Computed values

According to PBE0-D3(BJ)//ωB97X-D3(BJ), the gas-phase oxidative addition Rh(EtCp)(CO) + H2O → RhH(EtCp)(OH)(CO) (remark: the same calculation in ωB97M-V missed its lab check on activation energies) has a 298 K activation enthalpy for the singlet channel measured from the separated-reactant asymptote of 11.3 kJ mol⁻¹.
At the r2SCAN ΔSCF on r2SCAN+rVV10 geometries level, a C atom (bonded to H and 3 F) of intact adsorbed CHF3 on bare cubic TaN(100), distorted (coverage 0.65 per nm²) (remark: its lab check passed, but had no case like this; the thin slab distorts; the surface is metastable, as it has a lower form; the slab is probably too thin, so it may be 0.4 eV off) shows an EB(C 1s) (EF = 0, calibrated to one experimental line) of 293.08 eV.
At the DD-r2SCAN level, Be at a substitutional site (BeGe) in diamond-cubic Ge in Fd-3m (most favourable atomic arrangement for each defect charge) shows an elastic dipole P at charge -2, Fermi level at the valence band maximum, with Pij = P δij (positive for expansion of the host) of -4.5 eV.
At the harmonic transition-state theory on optB88-vdW//rev-vdW-DF2 level, the dissociation of adsorbed SiH3CH3 into adsorbed SiH2CH3 and H on the Si-terminated C54-TiSi2(111) surface precovered with 10.3 CH3/nm² (in-plane cell area 1.36 nm²) (remark: the same calculation in rev-vdW-DF2 missed its lab check on clean surfaces' barriers; the layer has a lower arrangement that the search missed; the barrier may be too high, as the path starts above the reactants' lowest state; the surface itself rearranges; counts from the reactant's rearranged layer; may include a further rebuilding of the surface) shows a log10(reaction probability per collision from the gas) at 300 °C, site blocking by the layer ignored of -22.6.